Relaxed structures from a DFT study of cyclo[C(CH3)(SiCl)CHCHCHCH] adsorbed on Si-terminated ZrSi2(021) (axes c < a < b)

They can include metastable forms and reference structures, such as a clean host or a free molecule. Learned potentials proposed many of the starting structures, and made any amorphous part.

A slab (C6ClH7Si37Zr18), relaxed in rev-vdW-DF2 with the first 30 atoms held:
69
Lattice="9.9472 0 0 -3.7619 9.2084 0 0 0 27.5" pbc="T T F"
Si 2.498 0.55 6
Si 4.559 3.619 6
Si 6.621 6.689 6
Si 7.399 1.712 6.352
Si -0.487 4.781 6.352
Si 1.575 7.851 6.352
Zr 9.669 0.187 7.045
Zr 1.783 3.256 7.045
Zr 3.845 6.326 7.045
Zr 4.782 1.242 7.301
Zr 6.844 4.311 7.301
Zr -1.041 7.381 7.301
Si -0.833 2.787 7.993
Si 1.229 5.856 7.993
Si 3.291 8.926 7.993
Si 2.007 0.879 8.345
Si 4.068 3.949 8.345
Si 6.13 7.018 8.345
Si 5.917 2.707 9.291
Si -1.969 5.777 9.291
Si 0.093 8.846 9.291
Si 8.756 0.8 9.642
Si 0.871 3.869 9.642
Si 2.932 6.939 9.642
Zr 3.141 2.345 10.335
Zr 5.202 5.414 10.335
Zr -2.683 8.484 10.335
Zr 6.14 0.33 10.591
Zr 8.202 3.4 10.591
Zr 0.316 6.469 10.591
Si 0.509 1.87 11.293
Si 2.572 4.956 11.261
Si 4.623 8.01 11.27
Si 5.422 3.062 11.637
Si -2.487 6.105 11.659
Si -0.41 9.173 11.653
Si 7.242 1.823 12.584
Si -0.649 4.872 12.59
Si 1.389 7.988 12.655
Si 2.273 3.016 12.959
Si 4.311 5.999 12.963
Si -3.586 9.034 13.011
Zr 4.56 1.447 13.623
Zr 6.618 4.45 13.645
Zr -1.285 7.478 13.622
Zr 1.675 5.56 13.847
Zr 3.722 8.615 13.84
Zr -0.374 2.482 13.896
Si 1.928 0.931 14.382
Si 3.897 4.111 14.54
Si 5.887 7.065 14.504
Si 6.993 1.937 14.923
Si -0.867 5.029 14.926
Si 1.18 7.993 15.053
H -0.292 1.505 16.018
C 0.824 1.584 16.051
Si 4.359 0.793 16.226
C 1.593 0.318 16.277
H -2.711 8.578 16.345
C 1.437 2.579 16.94
H 1.111 3.617 16.994
C 2.689 0.601 17.271
C 2.45 2.026 17.651
Cl 5.767 1.158 17.797
H -0.768 7.78 18.001
H 3.078 2.557 18.369
C -0.957 8.787 18.404
H -1.894 8.76 18.983
H -0.136 9.043 19.087

A slab (C6ClH7Si37Zr18), relaxed in rev-vdW-DF2 with the first 30 atoms held:
69
Lattice="9.9472 0 0 -3.7619 9.2084 0 0 0 27.5" pbc="T T F"
Si 2.498 0.55 6
Si 4.559 3.619 6
Si 6.621 6.689 6
Si 7.399 1.712 6.352
Si -0.487 4.781 6.352
Si 1.575 7.851 6.352
Zr 9.669 0.187 7.045
Zr 1.783 3.256 7.045
Zr 3.845 6.326 7.045
Zr 4.782 1.242 7.301
Zr 6.844 4.311 7.301
Zr -1.041 7.381 7.301
Si -0.833 2.787 7.993
Si 1.229 5.856 7.993
Si 3.291 8.926 7.993
Si 2.007 0.879 8.345
Si 4.068 3.949 8.345
Si 6.13 7.018 8.345
Si 5.917 2.707 9.291
Si -1.969 5.777 9.291
Si 0.093 8.846 9.291
Si 8.756 0.8 9.642
Si 0.871 3.869 9.642
Si 2.932 6.939 9.642
Zr 3.141 2.345 10.335
Zr 5.202 5.414 10.335
Zr -2.683 8.484 10.335
Zr 6.14 0.33 10.591
Zr 8.202 3.4 10.591
Zr 0.316 6.469 10.591
Si 0.512 1.893 11.289
Si 2.563 4.94 11.272
Si 4.628 8.01 11.296
Si 7.463 6.072 11.629
Si -0.384 9.204 11.617
Si 5.41 3.061 11.678
Si 7.259 1.815 12.576
Si -0.668 4.899 12.616
Si 1.408 7.953 12.622
Si 2.266 2.947 12.965
Si -3.573 9.115 12.988
Si 4.34 5.98 13.124
Zr -1.243 7.55 13.459
Zr 4.568 1.409 13.618
Zr 6.621 4.433 13.677
Zr 1.671 5.531 13.837
Zr -0.401 2.544 13.896
Zr 3.708 8.633 13.855
Si 6.125 7.158 14.434
Si 1.797 0.964 14.494
Si 3.825 3.974 14.532
Si 7.04 1.928 14.905
Si 1.11 8.011 14.996
Si -0.786 5.164 15.053
Si -1.119 8.553 16.066
C 6.289 7.108 16.394
H 4.92 5.286 16.602
C 5.946 5.66 16.581
C 7.06 4.908 16.796
C -1.65 5.743 16.767
H 5.608 7.808 16.9
H 7.059 3.84 17.009
C -2.2 7.196 16.974
H -0.908 5.479 17.539
Cl 3.486 0.594 17.558
C -2.306 7.466 18.488
H -2.752 8.454 18.681
H 7.012 6.702 18.97
H -1.315 7.448 18.963

A slab (C6ClH7Si37Zr18), relaxed in rev-vdW-DF2 with the first 30 atoms held:
69
Lattice="9.9472 0 0 -3.7619 9.2084 0 0 0 27.5" pbc="T T F"
Si 2.498 0.55 6
Si 4.559 3.619 6
Si 6.621 6.689 6
Si 7.399 1.712 6.352
Si -0.487 4.781 6.352
Si 1.575 7.851 6.352
Zr 9.669 0.187 7.045
Zr 1.783 3.256 7.045
Zr 3.845 6.326 7.045
Zr 4.782 1.242 7.301
Zr 6.844 4.311 7.301
Zr -1.041 7.381 7.301
Si -0.833 2.787 7.993
Si 1.229 5.856 7.993
Si 3.291 8.926 7.993
Si 2.007 0.879 8.345
Si 4.068 3.949 8.345
Si 6.13 7.018 8.345
Si 5.917 2.707 9.291
Si -1.969 5.777 9.291
Si 0.093 8.846 9.291
Si 8.756 0.8 9.642
Si 0.871 3.869 9.642
Si 2.932 6.939 9.642
Zr 3.141 2.345 10.335
Zr 5.202 5.414 10.335
Zr -2.683 8.484 10.335
Zr 6.14 0.33 10.591
Zr 8.202 3.4 10.591
Zr 0.316 6.469 10.591
Si 0.505 1.886 11.266
Si 2.577 4.963 11.285
Si 4.634 8.032 11.268
Si 5.426 3.042 11.649
Si -2.469 6.123 11.659
Si -0.402 9.182 11.65
Si 7.222 1.829 12.599
Si -0.635 4.888 12.583
Si 1.415 7.95 12.593
Si -3.61 9.063 12.923
Si 2.197 2.879 12.958
Si 4.339 6.042 13.02
Zr 6.645 4.474 13.64
Zr -1.26 7.526 13.628
Zr 4.568 1.383 13.68
Zr -0.423 2.492 13.834
Zr 1.67 5.534 13.871
Zr 3.736 8.64 13.85
Si 3.966 3.996 14.382
Si 1.758 0.956 14.489
Si 6.023 7.229 14.494
Si -0.868 5.023 14.918
Si 1.212 8.106 14.94
Si 7.021 1.952 14.952
Si 3.376 1.552 16.108
C 3.072 4.448 16.149
H 2.166 5.111 16.152
H 4.649 6.064 16.173
C 4.35 5.068 16.503
H 0.756 3.066 17.119
C 2.925 3.231 17.082
C 4.988 4.313 17.514
Cl 3.344 0.13 17.693
C 1.593 3.148 17.828
C 4.164 3.282 17.898
H 5.976 4.529 17.918
H 1.443 4.054 18.44
H 1.569 2.272 18.491
H 4.386 2.547 18.672

A slab (C6ClH7Si37Zr18), relaxed in rev-vdW-DF2 with the first 30 atoms held:
69
Lattice="9.9472 0 0 -3.7619 9.2084 0 0 0 27.5" pbc="T T F"
Si 2.498 0.55 6
Si 4.559 3.619 6
Si 6.621 6.689 6
Si 7.399 1.712 6.352
Si -0.487 4.781 6.352
Si 1.575 7.851 6.352
Zr 9.669 0.187 7.045
Zr 1.783 3.256 7.045
Zr 3.845 6.326 7.045
Zr 4.782 1.242 7.301
Zr 6.844 4.311 7.301
Zr -1.041 7.381 7.301
Si -0.833 2.787 7.993
Si 1.229 5.856 7.993
Si 3.291 8.926 7.993
Si 2.007 0.879 8.345
Si 4.068 3.949 8.345
Si 6.13 7.018 8.345
Si 5.917 2.707 9.291
Si -1.969 5.777 9.291
Si 0.093 8.846 9.291
Si 8.756 0.8 9.642
Si 0.871 3.869 9.642
Si 2.932 6.939 9.642
Zr 3.141 2.345 10.335
Zr 5.202 5.414 10.335
Zr -2.683 8.484 10.335
Zr 6.14 0.33 10.591
Zr 8.202 3.4 10.591
Zr 0.316 6.469 10.591
Si 0.517 1.891 11.299
Si 2.561 4.942 11.27
Si 4.635 8.036 11.258
Si 5.424 3.014 11.636
Si -2.431 6.118 11.614
Si -0.415 9.188 11.67
Si 7.239 1.808 12.646
Si -0.615 4.874 12.576
Si 1.421 7.95 12.579
Si 4.303 5.987 12.903
Si 2.281 2.942 13.117
Si -3.557 9.07 13.074
Zr 6.719 4.444 13.525
Zr 4.546 1.373 13.647
Zr -1.259 7.528 13.636
Zr 1.661 5.579 13.822
Zr 3.726 8.58 13.83
Zr -0.371 2.473 13.868
Si 5.961 6.951 14.407
Si 4.115 4.182 14.512
Si 1.845 0.992 14.565
Si -0.885 5.018 14.93
Si 1.183 8.08 14.914
Si 6.995 1.831 15.041
C 4.808 6.734 16.024
H 3.929 7.431 15.997
Si 6.854 3.926 16.191
C 4.286 5.248 16.188
H 3.31 5.308 16.715
C 5.291 4.602 17.186
C 5.602 6.948 17.273
H 4.267 2.69 17.432
H 5.95 7.935 17.582
Cl 8.256 3.618 17.772
C 5.847 5.791 17.916
C 4.673 3.505 18.053
H 5.414 3.072 18.74
H 3.845 3.918 18.655
H 6.436 5.693 18.828

A slab (C6ClH7Si37Zr18), relaxed in rev-vdW-DF2 with the first 30 atoms held:
69
Lattice="9.9472 0 0 -3.7619 9.2084 0 0 0 27.5" pbc="T T F"
Si 2.498 0.55 6
Si 4.559 3.619 6
Si 6.621 6.689 6
Si 7.399 1.712 6.352
Si -0.487 4.781 6.352
Si 1.575 7.851 6.352
Zr 9.669 0.187 7.045
Zr 1.783 3.256 7.045
Zr 3.845 6.326 7.045
Zr 4.782 1.242 7.301
Zr 6.844 4.311 7.301
Zr -1.041 7.381 7.301
Si -0.833 2.787 7.993
Si 1.229 5.856 7.993
Si 3.291 8.926 7.993
Si 2.007 0.879 8.345
Si 4.068 3.949 8.345
Si 6.13 7.018 8.345
Si 5.917 2.707 9.291
Si -1.969 5.777 9.291
Si 0.093 8.846 9.291
Si 8.756 0.8 9.642
Si 0.871 3.869 9.642
Si 2.932 6.939 9.642
Zr 3.141 2.345 10.335
Zr 5.202 5.414 10.335
Zr -2.683 8.484 10.335
Zr 6.14 0.33 10.591
Zr 8.202 3.4 10.591
Zr 0.316 6.469 10.591
Si 0.511 1.898 11.263
Si 2.578 4.956 11.273
Si 4.647 8.012 11.3
Si 3.338 0.001 11.649
Si 5.402 3.062 11.671
Si 7.448 6.114 11.676
Si 7.232 1.817 12.572
Si -0.684 4.912 12.644
Si 1.401 7.977 12.571
Si 2.217 2.934 12.944
Si 4.322 5.961 13.032
Si -3.543 9.106 12.985
Zr 4.541 1.401 13.638
Zr -1.253 7.553 13.615
Zr 6.596 4.417 13.69
Zr 1.676 5.569 13.831
Zr -0.405 2.496 13.883
Zr 3.704 8.635 13.854
Si 1.827 1.035 14.518
Si 3.786 3.983 14.511
Si 5.945 7.248 14.468
Si 7.025 1.92 14.904
Si 1.198 8.095 14.912
Si -0.752 5.075 15.04
Si -2.458 6.457 16.054
Cl 6.179 4.713 16.503
H 1.969 0.105 17.398
C -1.379 8.347 17.686
H 0.775 8.739 17.826
C -2.198 7.134 17.892
C -0.061 8.044 17.907
H 5.774 8.018 18.122
C -1.208 6.106 18.321
C 0.047 6.655 18.287
H 0.98 6.13 18.487
H -1.471 5.082 18.582
C 6.421 7.285 18.627
H 5.879 6.333 18.689
H 6.613 7.641 19.651
